Calculated properties

r2SCAN predicts that orthorhombic strontium stannate(100) (space group Pnma) has a surface energy of 1.41 J/m2.

r2SCAN gives cubic magnesium stannide(211) a surface energy of 0.78 J/m2.

r2SCAN predicts that NiPrSi(103) (space group I4_1md) (no spin) has a surface energy of 1.41 J/m2.

PBE gives Cu3Au-type Pt3Ti(111) a surface energy of 1.66 J/m2.

r2SCAN+rVV10 gives AuCuO3(010) (space group Cc) a surface energy of 1.46 J/m2.

r2SCAN gives the (100) surface of LaNiC2 (space group Amm2) (no spin) a surface energy of 1.55 J/m2.

r2SCAN+rVV10 predicts that PbPd4GeAs2(112) (space group Imm2) has a surface energy of 1.05 J/m2.

r2SCAN gives PtSi51(011) (space group P1) a surface energy of 1.57 J/m2.

r2SCAN+rVV10 gives PtLaGe(110) (space group I4_1md) a surface energy of 1.30 J/m2.

r2SCAN gives Heusler InAu2Lu(110) a surface energy of 1.05 J/m2.

r2SCAN predicts that AlCuPt2(110) (space group Fm-3m) has a surface energy of 1.51 J/m2.

PBE gives Zn3V(111) (space group Pm-3m) a surface energy of 1.70 J/m2.

r2SCAN predicts that TiGeSb(112) (space group P4/nmm) has a surface energy of 1.17 J/m2.

r2SCAN+rVV10 gives Pd3Na2Ge(10-11) (space group R-3m) (another cut) a surface energy of 1.09 J/m2.

r2SCAN gives CdPd3H2(021) (space group Cmmm) a surface energy of 0.67 J/m2.

r2SCAN gives the (111) surface of LaLuAg2 (space group Fm-3m) a surface energy of 1.03 J/m2.

r2SCAN+rVV10 gives the (100) surface of AlSbO4 (space group I41md) a surface energy of 1.62 J/m2.

r2SCAN gives SnPtLiNa(110) (space group F-43m) a surface energy of 0.55 J/m2.

PBE gives Pt2NiB2(10-17) (space group R-3m) (no spin) a surface energy of 1.22 J/m2.

r2SCAN gives Ni4LaCa(10-10) (space group P6_3mc) (no spin) a surface energy of 0.99 J/m2.

PBE predicts that the (010) surface of SrLa2Ir3Sn3 (space group Amm2) has a surface energy of 0.89 J/m2.

PBE predicts that BiRh2RbSb(001) (space group I4mm) has a surface energy of 0.23 J/m2.

r2SCAN gives Ir3AcB2(20-21) (space group P6/mmm) a surface energy of 1.44 J/m2.

PBE predicts that the (100) surface of La2ScMg (space group Fm-3m) has a surface energy of 0.90 J/m2.